When the point defect Fe(Co) in Rb2CoSe2 (#72) (substitution level 1/6) is calculated with r2SCAN (remark: not the ground state), the total magnetization of the cell is 19 Bohr magnetons and the maximum atom-resolved spin moment is 3.492 Bohr magnetons.
When the point defect As(S) in LuSBr (#59) (substitution level 1/8) is calculated with r2SCAN+D3(BJ), the total magnetization of the cell is 1 Bohr magnetons and the maximum atom-resolved spin moment is 0.490 Bohr magnetons.